Simulation summary

HSE06@PBE run on ordered MgGe0.5Si0.5N2 in P21 finished: computed maximum gap around the Fermi energy = 4.884 eV, computed energy gap between occupied and unoccupied states = 4.884 eV
HSE06+D3(BJ) run on arsenic triiodide (AsI3) in P-31m finished: computed E_g = 2.47 eV [observed: AsI3 (R-3): band gap = 2.54 eV (single crystal, linear extrapolation to 0 K)]
SevenNet-l3i5 (machine-learned potential) run on HfGeTi2O8 in P3 finished: mixing energy relative to GeTiO4 and HfTiO4 in the P321 structure = -26.16 meV atom⁻¹
RPBE run on (10-10)-oriented MgLiP surface in P-62m, 17.0 Å film finished: EA = 3.19 eV
DFT-PBE run on Mo2Se3Te in Cm, sheet, 1 layer (remark: doubtful) finished: IP = 4.91 eV
DFT-PBEsol run on NbVO5 in Cc finished: heat of formation = -2.50 eV/atom
DFT-PBEsol run on Nb6C2N in P312 finished: density of states N(E) averaged over approximately E_F ± 0.4 eV = 0.403 states/eV per atom, mixing energy relative to Nb2N and Nb2C in the P-31m structure = -12.34 meV atom⁻¹
r²SCAN+D3(BJ)-ATM run on Ba2IrO4 in I4/mmm, point defect Ba_i^{×}, 35-atom cell (remark: doubtful) finished: density of states N(E) averaged over approximately E_F ± 0.4 eV = 0.310 states/eV per atom
SevenNet-l3i5 (machine-learned potential) run on CdZn3S3Se in R3m, Sb substituting for Cd, 1 in 4 finished: substitution energy E_sub = 1.79 eV
SevenNet-l3i5 (machine-learned potential) run on CeSnO4 in I41/amd finished: B_0 = 131 GPa
DFT-r2SCAN run on (010)-oriented K2NaAlAs2 surface in Ibam, 15.1 Å film finished: EA = 0.89 eV
DFT-PBEsol run on InGa3Al2N6 in P3m1, point defect V_Al^{×} (site 1 of 2), 36-atom cell (remark: doubtful: the moment doesn't fit the electron count, so bands are partly filled on this k-mesh) finished: total spin magnetic moment of the cell = 2.838 μ_B, highest spin moment of any atom = 0.441 μ_B
DFT-PBE run on Sr2Cu6P5 in I4/mmm finished: heat of formation = -0.47 eV/atom
DFT-PBE run on Ga2AlAs3 in P3m1, point defect V_As^{×} (next to 4 Ga), 24-atom cell (remark: doubtful: the moment doesn't fit the electron count, so bands are partly filled on this k-mesh) finished: total spin magnetic moment of the cell = 0.772 μ_B, highest spin moment of any atom = 0.066 μ_B
PET-OMat-S (machine-learned potential) run on (100)-oriented PdNi3 surface in Pmmn, 8.3 Å film finished: specific surface energy = 1.69 J/m2
DFT-PBE run on TiNbO4 in I-4m2 finished: a-axis length = 3.924 Å, lattice parameter c = 9.802 Å, mass per unit volume = 4.505 g cm⁻³, average nearest-neighbour interatomic distance = 2.006 Å, mean Nb–neighbor distance (6 nearest neighbors) = 2.011 Å
SevenNet-0 (machine-learned potential) run on (010)-oriented Na2MnCl4 surface in Pbam, 12.0 Å film finished: specific surface energy = 0.24 J/m2
HSEsol run on (10-10)-oriented wurtzite indium nitride surface, 12.3 Å film finished: IP = 5.68 eV
DFT-r2SCAN run on Mo2PAs3 in Cm, Si substituting for P, 1 in 6 finished: density of states N(E) averaged over approximately E_F ± 0.4 eV = 0.304 states/eV per atom
DFT-PBEsol run on calcium thiogallate (CaGa2S4) in Cccm, point defect Ga_Ca^{×}, 28-atom cell finished: total spin magnetic moment of the cell = 0.906 μ_B, highest spin moment of any atom = 0.212 μ_B
DFT-PBE run on (110)-oriented CuSnAs2 surface in I-42d, 6.2 Å film finished: average nearest-neighbour interatomic distance = 2.525 Å, geometric slab thickness excluding atomic radii = 4.368 Å, minimum atomic pair distance r_min = 2.405 Å
DFT-r2SCAN run on TiMoTe4, point defect Bi_Ti in a sheet, 25% Bi (remark: doubtful) finished: electron work function = 4.97 eV
SevenNet-0 (machine-learned potential) run on SrPbF4 in R-3m finished: cell volume per atom = 17.3 Å^3/atom
RPBE run on c-silicon, point defect V_Si^{×}, 54-atom cell finished: computed energy gap between occupied and unoccupied states = 0.000 eV